First-principles data

| Crystal | Symmetry | Method | Remark | Total magnetic moment per atom [μ_B/atom] |
|---|---|---|---|---|
| orthorhombic Co2Ge3TaO12 | Cmm2, orthorhombic | r²SCAN+U | - | 0.00 |
| triclinic AgNiO2 | P1, triclinic | r²SCAN | the magnetic order is undecided | 0.10 |